DFT results

We ran PBEsol on Ni7Pt in P4/mmm, no. 123 (lattice parameters set to Fe7Pt values) and found that its reflectance at 589 nm is 68.14 %, its index of refraction n for 589 nm light is 2.203, its extinction coefficient κ (λ = 589 nm) is 4.171, its index of refraction n for 193 nm light is 1.050 and its extinction coefficient κ (λ = 193 nm) is 1.776.

When Cs2Rb2Mg4Sb3As in I4mm is calculated with HSE06, the Debye temperature from elastic constants is 183.6 K.